Computed values

PBEsol+DMFT run on Mn3FeCo4 (space group P4/mmm) finished: largest lasting moment of a d shell in the paramagnet = 3.158 μB, largest instantaneous moment of a d shell = 3.408 μB
PBEsol+DMFT run on Co3Cu5 (space group P4/mmm) finished: largest lasting moment of a d shell in the paramagnet = 1.132 μB, largest instantaneous moment of a d shell = 1.667 μB, mass enhancement of the quasiparticles = 3.316
PBEsol+DMFT run on Co6Ag (space group C2/m), on the lattice of Co6Cu finished: largest lasting moment of a d shell in the paramagnet = 0.838 μB, largest instantaneous moment of a d shell = 1.619 μB, mass enhancement of the quasiparticles = 2.238
PBEsol+DMFT run on TiTe2 (space group P63mc) finished: largest lasting moment of a d shell in the paramagnet = 0.121 μB, largest instantaneous moment of a d shell = 1.543 μB, mass enhancement of the quasiparticles = 1.155
PBEsol+DMFT run on TiWCo5IrAl4 (space group Pmmm) finished: largest lasting moment of a d shell in the paramagnet = 0.425 μB, largest instantaneous moment of a d shell = 1.587 μB, mass enhancement of the quasiparticles = 1.541
PBEsol+DMFT run on B19 NbPt finished: largest lasting moment of a d shell in the paramagnet = 0.166 μB, largest instantaneous moment of a d shell = 1.742 μB, mass enhancement of the quasiparticles = 1.118
PBEsol+DMFT run on MnOsSi2 (space group P21), at 12 GPa finished: largest lasting moment of a d shell in the paramagnet = 0.563 μB, largest instantaneous moment of a d shell = 1.888 μB, mass enhancement of the quasiparticles = 1.498
PBEsol+DMFT run on V3Mo3Sb2 (space group R32) finished: largest lasting moment of a d shell in the paramagnet = 0.179 μB, largest instantaneous moment of a d shell = 1.889 μB, mass enhancement of the quasiparticles = 1.223
PBEsol+DMFT run on Sc4RuCo (space group P4/mmm) finished: largest lasting moment of a d shell in the paramagnet = 0.432 μB, largest instantaneous moment of a d shell = 1.452 μB, mass enhancement of the quasiparticles = 1.340
PBEsol+DMFT run on RbRuO3 (space group R-3m), on the lattice of KRuO3 finished: largest lasting moment of a d shell in the paramagnet = 0.261 μB, largest instantaneous moment of a d shell = 1.613 μB, mass enhancement of the quasiparticles = 1.263
PBEsol+DMFT run on Fe2S3N (space group Pm) finished: largest lasting moment of a d shell in the paramagnet = 0.954 μB, largest instantaneous moment of a d shell = 1.725 μB, mass enhancement of the quasiparticles = 3.219
PBEsol+DMFT run on Rh6CoPt (space group Cmmm) finished: largest lasting moment of a d shell in the paramagnet = 1.300 μB, largest instantaneous moment of a d shell = 1.847 μB, mass enhancement of the quasiparticles = 1.770
PBEsol+DMFT run on MnV2B4 (space group Immm), on the lattice of MnFe2B4 finished: largest lasting moment of a d shell in the paramagnet = 1.028 μB, largest instantaneous moment of a d shell = 2.058 μB, mass enhancement of the quasiparticles = 2.443
PBEsol+DMFT run on PtCo5Al6 (space group Cmmm) finished: largest lasting moment of a d shell in the paramagnet = 0.315 μB, largest instantaneous moment of a d shell = 1.347 μB, mass enhancement of the quasiparticles = 1.580
PBEsol+DMFT run on TaV2C2 (space group R-3m) finished: largest lasting moment of a d shell in the paramagnet = 0.177 μB, largest instantaneous moment of a d shell = 1.779 μB, mass enhancement of the quasiparticles = 1.213
PBEsol+DMFT run on Al3Co4Ag (space group P3m1) finished: largest lasting moment of a d shell in the paramagnet = 1.106 μB, largest instantaneous moment of a d shell = 1.733 μB, mass enhancement of the quasiparticles = 2.126
PBEsol+DMFT run on Cr6Al2GaB6 (space group C2/m) finished: largest lasting moment of a d shell in the paramagnet = 0.268 μB, largest instantaneous moment of a d shell = 1.896 μB, mass enhancement of the quasiparticles = 1.298
PBEsol+DMFT run on Co2Fe2PtNi3 (space group I4mm) finished: largest lasting moment of a d shell in the paramagnet = 2.234 μB, largest instantaneous moment of a d shell = 2.595 μB
PBEsol+DMFT run on Mn2AlZn (space group P4/mmm) finished: largest lasting moment of a d shell in the paramagnet = 2.874 μB, largest instantaneous moment of a d shell = 3.178 μB
PBEsol+DMFT run on AuNi4 (space group Immm) finished: largest lasting moment of a d shell in the paramagnet = 0.376 μB, largest instantaneous moment of a d shell = 1.039 μB, mass enhancement of the quasiparticles = 2.556
PBEsol+DMFT run on GdCoPbSi2 (space group Ama2) finished: largest lasting moment of a d shell in the paramagnet = 0.071 μB, largest instantaneous moment of a d shell = 1.330 μB, mass enhancement of the quasiparticles = 1.117
PBEsol+DMFT run on Hf8Ru3Pd (space group P4/mmm) finished: largest lasting moment of a d shell in the paramagnet = 0.091 μB, largest instantaneous moment of a d shell = 1.458 μB, mass enhancement of the quasiparticles = 1.032
PBEsol+DMFT run on MnPt3Ni4 (space group P4/mmm), +1% biaxial strain in the (001) plane, other dimensions held (remark: not the ground state) finished: largest lasting moment of a d shell in the paramagnet = 3.536 μB, largest instantaneous moment of a d shell = 3.695 μB
PBEsol+DMFT run on Hf2V3Fe (space group R-3m) finished: largest lasting moment of a d shell in the paramagnet = 0.212 μB, largest instantaneous moment of a d shell = 1.910 μB, mass enhancement of the quasiparticles = 1.225
PBEsol+DMFT run on CoNi3Cu2 (space group P3m1), +2.4% uniaxial strain along [11-20] finished: largest lasting moment of a d shell in the paramagnet = 1.050 μB, largest instantaneous moment of a d shell = 1.693 μB, mass enhancement of the quasiparticles = 2.329
PBEsol+DMFT run on WMo2Te6 (space group P-6m2) finished: largest lasting moment of a d shell in the paramagnet = 0.000 μB, largest instantaneous moment of a d shell = 1.786 μB
PBEsol+DMFT run on V4N3 (space group I4/mmm), on the lattice of Nb4N3 finished: largest lasting moment of a d shell in the paramagnet = 1.068 μB, largest instantaneous moment of a d shell = 2.054 μB, mass enhancement of the quasiparticles = 2.173
PBEsol+DMFT run on Mo2AsN (space group Pmm2) finished: largest lasting moment of a d shell in the paramagnet = 0.165 μB, largest instantaneous moment of a d shell = 1.768 μB, mass enhancement of the quasiparticles = 1.146
PBEsol+DMFT run on Ti4MoSi3 (space group Cmmm) finished: largest lasting moment of a d shell in the paramagnet = 0.180 μB, largest instantaneous moment of a d shell = 1.684 μB, mass enhancement of the quasiparticles = 1.176
PBEsol+DMFT run on Fe2PtPdNi4 (space group P4/mmm) finished: largest lasting moment of a d shell in the paramagnet = 2.735 μB, largest instantaneous moment of a d shell = 2.894 μB
PBEsol+DMFT run on TiVS4 (space group P-3m1), on the lattice of HfVS4 finished: largest lasting moment of a d shell in the paramagnet = 0.922 μB, largest instantaneous moment of a d shell = 1.923 μB, mass enhancement of the quasiparticles = 1.817
PBEsol+DMFT run on Sr2RuFeO6 (space group C2/m), +1% uniaxial strain along [100] finished: largest lasting moment of a d shell in the paramagnet = 4.603 μB, largest instantaneous moment of a d shell = 4.642 μB